Compound  Symmetry  Case  Method  Result
cubic Nb3Rh  Pm-3n  (100)-oriented surface, terminated by Nb over Nb2Rh and, on the other side, terminated by Nb2Rh over Nb  r²SCAN  average surface energy 2.65 J m-2; mean tensile surface stress averaged over in-plane directions 3.2 N/m
orthorhombic Dy3Fe2Si3  Cmcm  (021)-oriented surface, terminated by Si over Dy and, on the other side, terminated by Si over DyFe  r²SCAN  average surface energy 1.43 J m-2; mean tensile surface stress averaged over in-plane directions 0.6 N/m
rhombohedral Zr6ON  R32  (0001)-oriented surface, terminated by O over 3 Zr and O and, on the other side, terminated by 3 Zr over N, 3 Zr and N  r²SCAN  average surface energy 1.84 J m-2; mean tensile surface stress averaged over in-plane directions 0.6 N/m
Magnéli phase W10O29  -  (100)-oriented surface, terminated by O over WO, O, O and O and, on the other side, terminated by WO over O, O and O  r²SCAN  average surface energy 1.08 J m-2; mean tensile surface stress averaged over in-plane directions 0.5 N/m
Ti3MoN4  Pm-3m  (210) surface, ending in half a plane of Ti2N2 over TiMoN2  r²SCAN  average surface energy 2.07 J m-2; mean tensile surface stress averaged over in-plane directions 2.1 N/m
orthorhombic CaPdPt2O6  Cmmm  (131)-oriented surface, terminated by O over CaPtO2 and, on the other side, terminated by O over PdPt  r²SCAN  average surface energy 1.67 J m-2; mean tensile surface stress averaged over in-plane directions 0.4 N/m
monoclinic CrRh2Te4  C2/m  (100)-oriented surface, terminated by 2 Te over 2 Rh and, on the other side, terminated by Cr over 2 Te  r²SCAN  average surface energy 0.55 J m-2; mean tensile surface stress averaged over in-plane directions 0.8 N/m
YScCu2As4  P4mm  (001) surface, ending in half a plane of As over Sc and, on the other side, ending in half a plane of As over Y  r²SCAN  average surface energy 0.95 J m-2; mean tensile surface stress averaged over in-plane directions 0.6 N/m
tetragonal Nd10Au3As8O10  I4/m  (001)-oriented surface, terminated by Au3As8 over Nd and, on the other side, terminated by Nd over 4 Nd  r²SCAN  average surface energy 1.38 J m-2; mean tensile surface stress averaged over in-plane directions 0.6 N/m
orthorhombic LaRh2Sn4  Pnma  (100)-oriented surface, terminated by Sn over RhSn and, on the other side, terminated by La over Sn  r²SCAN  average surface energy 0.89 J m-2; mean tensile surface stress averaged over in-plane directions 0.8 N/m
orthorhombic LaFeSi2  Cmcm  (010)-oriented surface, terminated by a half-occupied layer of La over Si  r²SCAN  average surface energy 1.36 J m-2; mean tensile surface stress averaged over in-plane directions 1.2 N/m
Ba2MgGa3Al4  P-4m2  (001) surface, ending in Ba over Ga and, on the other side, ending in Al over MgGa  r²SCAN  average surface energy 1.00 J m-2; mean tensile surface stress averaged over in-plane directions 0.6 N/m
hexagonal AgCuGa2O4  P-6m2  (10-11)-oriented surface, terminated by a half-occupied layer of Ga over O  r²SCAN  average surface energy 1.31 J m-2; offset of the empty surface band minimum below the bulk CBM 0.33 eV; mean tensile surface stress averaged over in-plane directions 0.2 N/m
cubic Y4PdGa12  Im-3m  (110)-oriented surface, terminated by 2 Ga over Y2Ga2 and, on the other side, terminated by 2 Ga over Y2PdGa2  r²SCAN  average surface energy 1.11 J m-2; mean tensile surface stress averaged over in-plane directions 0.6 N/m
cubic ZrIr2  Fd-3m  (331)-oriented surface, terminated by Ir over Zr and, on the other side, terminated by Zr over 3 Ir  r²SCAN  average surface energy 2.28 J m-2; mean tensile surface stress averaged over in-plane directions 2.3 N/m
BaYCuFeO5  P4mm  (103) surface, ending in O over Cu, half a plane of O and YO and, on the other side, ending in half a plane of O over Ba, O and Fe  r²SCAN+U  average surface energy 1.05 J m-2; mean tensile surface stress averaged over in-plane directions 1.1 N/m
cubic V6GeSb  Pm-3  (110)-oriented surface, terminated by a half-occupied layer of GeSb over 2 V  r²SCAN  average surface energy 2.38 J m-2; mean tensile surface stress averaged over in-plane directions 3.5 N/m
BeGeAs2  I-42d  (101) surface, ending in half a plane of Be over As  r²SCAN  average surface energy 1.16 J m-2; mean tensile surface stress averaged over in-plane directions 1.2 N/m
tetragonal Sc2Mg2Ag2AuZn  P-4m2  (101)-oriented surface, terminated by 2 Sc over AuZn and, on the other side, terminated by 2 Ag over 2 Mg  r²SCAN  average surface energy 1.31 J m-2; mean tensile surface stress averaged over in-plane directions 1.2 N/m
Rh8Zn5B4  Cmmm  (130) surface, ending in Zn over Zn and Rh and, on the other side, ending in B over B and Rh  r²SCAN  average surface energy 1.90 J m-2; mean tensile surface stress averaged over in-plane directions 1.1 N/m
Ti3Ni4Sb4  I-42m  (101) surface, ending in Sb over Ni and, on the other side, ending in Ni over TiSb and Ni  r²SCAN  average surface energy 1.64 J m-2; mean tensile surface stress averaged over in-plane directions 1.2 N/m
MgMnGa2O6  R3  (10-17) surface, ending in O over Mg (out of MgGa), O and Mn and, on the other side, ending in O over Ga (out of MgGa), O and GaO  r²SCAN+U  average surface energy 1.40 J m-2; filled surface-state level above E_v 1.17 eV; offset of the empty surface band minimum below the bulk CBM 0.51 eV; mean tensile surface stress averaged over in-plane directions 0.9 N/m
tetragonal YNi4Al8  I4/mmm  (101)-oriented surface, terminated by Al over Ni2Al2 and, on the other side, terminated by Al over YNi2Al2  r²SCAN  average surface energy 1.78 J m-2; mean tensile surface stress averaged over in-plane directions 1.2 N/m
monoclinic HgZn2Se3  Cc  (101)-oriented surface, terminated by Se over HgZn2Se  r²SCAN+rVV10  average surface energy 0.46 J m-2; mean tensile surface stress averaged over in-plane directions 0.4 N/m